Calculated properties

crystal  symmetry  system  theory  result
orthorhombic Mg$_{2}$CaSe$_{3}$  Immm  -  SG4  lowest optical phonon at the zone centre (negative if imaginary) 90.16 cm⁻¹; mean electronic relative permittivity 6.581; long-wavelength refractive index (mean over directions) 2.565
tetragonal AlInCu$_{2}$S$_{4}$  I$\bar{4}$2m  -4.5% uniaxial strain along [001], other dimensions held  HISS  lowest optical phonon at the zone centre (negative if imaginary) 76.29 cm⁻¹